Computed values

crystal; space group; system; functional; remark; mean outward shift of the defect site's first shell of neighbours [Å]; largest shift of a host atom [Å]
Mo4S7Te; Cm; neutral vacant molybdenum site (site 4 of 4), 24-atom simulation cell; r2SCAN+D3(BJ); -; -0.025; 0.440
Ba2Zn4Ga3Ge; C222; neutral Ga vacancy (5-fold site), 30-atom cell; r2SCAN meta-GGA; -; 0.310; 0.326
Ti5Ga2C3; R-3m; neutral Ti-on-Ga antisite, 40-atom cell; r2SCAN meta-GGA; -; 0.014; 0.079
Cr5Ir; P4/mmm; neutral vacant iridium site, 24-atom simulation cell; DFT (PBEsol); doubtful; -0.055; 0.138
NiCu2Zn3; P-3m1; neutral vacant zinc site (next to 5 Cu and 3 Ni), 36-atom simulation cell; r2SCAN meta-GGA; -; -0.151; 0.204
Ca2ScPt7P3; I-4m2; neutral Pt-on-P antisite (4-fold site), 26-atom cell; r2SCAN meta-GGA; -; 0.200; 0.206
Ga4Al4Se7S; P3m1; neutral selenium antisite on the gallium site (site 3 of 4), 48-atom simulation cell; r2SCAN+D3(BJ); -; 0.307; 0.577
Y6CoSn2; P31m; neutral yttrium antisite on the tin site, 27-atom simulation cell; r2SCAN meta-GGA; -; 0.108; 0.535
YCd2BiO6; R3; neutral vacant bismuth site, 40-atom simulation cell; r2SCAN meta-GGA; -; 0.219; 0.423
ZrFe4Al8; C2/m; neutral zirconium antisite on the aluminum site (14-fold site), 26-atom simulation cell; r2SCAN meta-GGA; -; 0.034; 0.169
Ti2Pd2GaBi; I-42d; neutral palladium antisite on the bismuth site, 24-atom simulation cell; r2SCAN meta-GGA; -; -0.014; 0.080
RhAu2Bi4; C2/m; neutral Au-on-Rh antisite, 28-atom cell; r2SCAN meta-GGA; -; 0.124; 0.317
FePtCu2; I-4m2; neutral iron antisite on the copper site (site 1 of 2), 32-atom simulation cell; r2SCAN meta-GGA; -; -0.001; 0.034
Ca4MgAg3; P4/mmm; neutral vacant calcium site, 32-atom simulation cell; r2SCAN meta-GGA; -; -0.188; 1.757
Ta4SnC2As; P-6m2; neutral tin antisite on the arsenic site, 32-atom simulation cell; r2SCAN meta-GGA; -; 0.100; 0.104
Pb2SnBr6; R-3m; neutral vacant tin site, 36-atom simulation cell; r2SCAN+rVV10; -; 0.027; 0.475
Gd2CuS2Te2O14; P-1; neutral vacant oxygen site (site 1 of 7), 42-atom simulation cell; DFT (PBEsol); -; -0.133; 0.163
Ba4Ag2Ga; R-3m; neutral silver antisite on the gallium site, 28-atom simulation cell; r2SCAN meta-GGA; -; 0.043; 0.061
Mg2Ir2Ga; P4/mbm; neutral vacant gallium site, 40-atom simulation cell; r2SCAN meta-GGA; -; -0.089; 0.107
AlB2P3; Pmm2; neutral vacant boron site (site 3 of 3), 48-atom simulation cell; r2SCAN meta-GGA; -; -0.045; 0.195
K2TiS3; C2/c; neutral S vacancy (6-fold site), 24-atom cell; r2SCAN meta-GGA; -; 0.410; 1.083
ZrSnS2Te2; P-3m1; neutral vacant sulfur site, 24-atom simulation cell; r2SCAN+D3(BJ); -; 0.333; 0.399
In3N2As; Cm; neutral vacant arsenic site (site 1 of 2), 36-atom simulation cell; r2SCAN meta-GGA; -; -0.133; 0.449
Mg3AuZn8; Cm; neutral Au-on-Zn antisite (site 3 of 4), 36-atom cell; r2SCAN meta-GGA; -; 0.053; 0.164